- clean ruthenium (0001) surface, reaction HfI4 → HfI3* + I* at a full inhibitor layer of acetylacetone (enol) (bound by Hacac → C5H7O2* + ½ H2; 2.5 per nm²), 1.57 nm² periodic slab, gas held at 10 Pa: transition-state theory on r²SCAN+rVV10 (remark: not checked against measurements; from a constrained structure, not a true saddle; other bonds change too; the inhibitors move aside, over an unknown barrier; with estimated vibrations) log10 of the back-reaction rate constant in s⁻¹ at 250 °C 11.7
- β-Ga2O3, point defect Sb(i), in the lowest-lying minimum on its diffusion path: DFT-PBEsol (remark: a rival form or path lies close; not checked against measurements) relaxation volume in charge state +3 with the Fermi level at the valence band maximum 20.4 Å³, relaxation volume of the defect with charge +3, electron chemical potential at the CBM 42.3 Å³